First-principles data

Task: estimate the TASK result for a vacant O site near the interface of SiO2 on both polar faces of GaN (1.2 Å into the amorphous SiO2 from interface 1, the Ga face, (0001), of GaN against SiO2, at a site bonded to 1 Ga + 1 Si) (remark: one site in one model; shallow levels aren't counted).
Answer: stable charge with the Fermi level at the VBM of GaN 2 e and stable charge with the Fermi level at the CBM of GaN 0.00 e

Task: estimate the rev-vdW-DF2 result for the reaction Cu(iPr-amd)* → Cu* + iPr-amd* on Al-terminated θ-CuAl2(001) precovered with 6.6 CH3 per nm² (1.83 nm² cell, iPr-amd: N,N'-diisopropylacetamidinate) (remark: the surface itself rearranges; the layer rearranges into a higher form than its reference, and a lower one may exist).
Answer: Cu-N distance in the transition state (breaking bond) 2.86 Å, magnitude of the transition state's imaginary frequency (rigid slab) 62 cm-1, net Bader charge on the adsorbate in the transition state -1.46 e and zero-point correction to the forward barrier -0.05 eV

Task: estimate the HSE06+D3(BJ)//r2SCAN+rVV10 result for 4-atom rhodium nucleus on α-cristobalite SiO2(101) bearing 4.9 single (non-geminal) silanols per nm² (unreacted with the surface) (remark: the same calculation in r2SCAN+rVV10 missed its lab check; may include a change of the surface itself; rests on an intact structure that is metastable against reacting with the surface).
Answer: energy of the heaped or upright form less the flat-lying form -0.64 eV

Q: What does r2SCAN+rVV10 give for the clean TiN(100) surface after uptake of 8.4 O atoms/nm² (0.71 nm² cell) (remark: a rebuilt layer, which a real surface needn't reach; from a provisional projection; the slab may be too thin)?
A: The mean O-Ti ICOHP (added O bonded to 2 Ti) is -6.00 eV and the mean O-Ti bond order ICOBI (added O bonded to 2 Ti) is 0.96.

Task: estimate the PBE0-D3(BJ) result for the gas-phase reaction Ti(CH2SiMe3)Cl3 → TiCl3 + CH2SiMe3.
Answer: Ti-C distance to the leaving ligand in the reactant 1.994 Å, total Wiberg-Mayer bond order to the leaving ligand 0.98, relaxed force constant of the bond that breaks 220 N/m, Bader charge on the leaving ligand in the reactant -0.30 e and electronic dissociation energy to unrelaxed fragments 289 kJ/mol

Task: estimate the GGA-PBEsol result for the Al adatom on OsAl(111) (CsCl prototype, Al-terminated) (ideal cut, lowest-energy termination) (remark: the same calculation in r2SCAN missed its lab check on pure metals' adatoms; this ideal face wouldn't be stable in equilibrium).
Answer: migration barrier 0.93 eV

Task: estimate the HSE result for B migration by the interstitial mechanism in diamond cubic Si (space group Fd-3m) (path: the lowest for long-range travel, charge -1) (remark: the same calculation in r2SCAN missed its lab check).
Answer: migration volume (positive if pressure raises the barrier) 5.5 Å³, slope of the migration barrier with tensile biaxial strain in the (001) plane (minimum over orientations) -197 meV/%, slope of the migration barrier with tensile biaxial strain in the (001) plane (maximum over orientations) 87 meV/%, slope of the migration barrier with tensile strain under uniaxial stress along [110] (minimum over orientations) -100 meV/% and slope of the migration barrier with tensile strain under uniaxial stress along [110] (maximum over orientations) 66 meV/%

Task: estimate the B2GP-PLYP-D3(BJ)//ωB97X-D3(BJ) result for the gas-phase ion-pair formation e⁻ + SiCl3(OSiMe3) → SiCl3⁻ + OSiMe3⁺ (rearranged) + e⁻ (remark: not checked against measurements).
Answer: thermochemical threshold energy at 0 K 8.99 eV